DFT results

Q: What does rev-vdW-DF2 give for AlClI(a) → AlCl(a) + I(a) on Al3Sc(111)-Al/Sc (remark: this method missed its lab check)?
A: The barrier height from the adsorbed reactant to the transition state is 0.03 eV.

Task: estimate the ωB97M(2)//PBE0-D3(BJ) result for the gas-phase reaction Mo(NMe2)6 + NH3 → Mo(NH2)(NMe2)5 + HNMe2 (remark: not checked against measurements; the barrier from the reactants' complex may be much higher).
Answer: ΔH^‡ at 298 K for one step, referenced to isolated reactants 263.0 kJ/mol

Q: What does r2SCAN-D4//ωB97X-D3(BJ) give for the gas-phase reaction MoO2Br2 + SiCl(OSiH3)3 → MoO2BrCl + SiBr(OSiH3)3 (second reactant: a molecular model of a chloride; surface modeled: silica) (remark: not checked against measurements)?
A: The enthalpy change from reactants to products at 298 K is 11.6 kJ/mol.

Q: What does rev-vdW-DF2 give for Se interstitial inside the layer of free-standing monolayer 2H-MoSe2 (remark: the same atoms are lower as another defect; such values missed their lab check)?
A: The charge-state transition level (+2/+1) referenced to the VBM is -0.34 eV, the charge-state transition level (+2/+1) under the CBM is 1.83 eV, the vacuum-aligned ε(+2/+1) is -5.87 eV, the charge-state transition level (+1/0) referenced to the VBM is 0.48 eV, the charge-state transition level (+1/0) under the CBM is 1.01 eV and the vacuum-aligned ε(+1/0) is -5.05 eV.

Q: What does DD-PBE0 on HSE06 geometries give for a C–C defect pair (C(i)–C(Si)) in elemental silicon (Si) (charge 0, spin 1, about D2d symmetry, nucleus: Si with 4 Si at 2.34 to 2.36 Å, 3.95 Å from the atom with the most spin, mean of 4 alike)?
A: The integrated spin magnetization in the atom's Voronoi volume is 0.000 electrons.

Task: estimate the DFT-r2SCAN result for a Ga atom (bonded to 4 O; 2.68 Å from the defect) at interstitial H (charge +1; as a hydroxyl; nearest metals Ga at 2.4 Å, Ga at 2.4 Å, Ga at 2.7 Å, Ga at 2.7 Å and Ga at 2.7 Å) in amorphous Ga2O3 (remark: not checked against measurements; a learned potential made the glass; without the cell's charged background, about 0.2 eV higher per unit of positive charge; with the core hole its sign may differ).
Answer: initial-state gallium 1s core-electron binding energy minus its mean value in the film without defects 0.04 eV and change in the atom's initial-state Ga 1s binding energy on introducing the defect 0.10 eV

Task: estimate the optB88-vdW//rev-vdW-DF2 result for the reaction SiHF3* → SiF3* + H* on Ni-terminated δ-Ni2Si(100) (axes b < a < c) (remark: not checked against measurements).
Answer: surface reaction energy ΔE, each adsorbate in its own cell -0.09 eV

Task: estimate the DFT-HSE06 result for Al_W in free-standing monolayer 2H-WSe2 (remark: such sites, shapes and spins missed their lab check).
Answer: separation between the Al atom and its closest neighbour, Se, for q = +1 2.51 Å, Bader net charge on aluminum in charge state +1 2.23 e, separation between the Al atom and its closest neighbour, Se, for q = 0 2.54 Å, Bader net charge on aluminum in charge state 0 2.25 e, separation between the Al atom and its closest neighbour, Se, for q = -1 2.50 Å and Bader net charge on aluminum in charge state -1 2.26 e

Q: What does PBE0-D3(BJ) give for gaseous PMe2(SMe)?
A: The μ is 0.68 D, the highest occupied molecular orbital (HOMO) energy is -6.46 eV, the calculated HOMO–LUMO gap is 6.23 eV, the ZPE is 301.1 kJ/mol, the standard molar entropy S°_m(298 K) is 373 J/(mol K) and the harmonic vibrational frequency of the most intense IR band is 967 cm-1.

Q: What does r2SCAN+rVV10 give for a surface Hf atom (bonded to 4 O, and to O of the adsorbate; 0.8 Å below the adsorbate-free surface's top heavy atom) beside intact adsorbed acetylacetone (enol) on bare, unpassivated (001) surface of the monoclinic polymorph of HfO2 (adsorbed at an areal density of 0.95/nm²) (remark: the surface is metastable, as it has a lower form; at best metastable, as a reacted form is lower; a bond of the surface opens)?
A: The smallest bond length d(Hf–O) is 1.92 Å, the longest Hf–O bond length is 2.19 Å and the substrate–adsorbate bond distance d(Hf–O) is 2.00 Å.

Task: estimate the scalar-relativistic r2SCAN result for an isolated pair of neutral Hf and Bi atoms (lowest electronic state found, spin-unrestricted).
Answer: ⟨S²⟩ value at R = 1 Å 0.75, ⟨S²⟩ value at R = 1.1 Å 3.76, ⟨S²⟩ value at R = 1.2 Å 3.76, ⟨S²⟩ value at R = 1.3 Å 3.76, ⟨S²⟩ value at R = 1.4 Å 3.77 and ⟨S²⟩ value at R = 1.5 Å 1.20

Task: estimate the optB88-vdW//r2SCAN+rVV10 result for tetrakis(ethylmethylamido)hafnium adsorbed on a full inhibitor layer of (dimethylamino)trimethylsilane (bound by SiMe3(NMe2) → SiC5H14N* + ½ H2; 1.9 per nm²) on clean Ru(0001) (1.57 nm² supercell) (remark: not checked against measurements).
Answer: molecular adsorption energy (negative if bound) -0.88 eV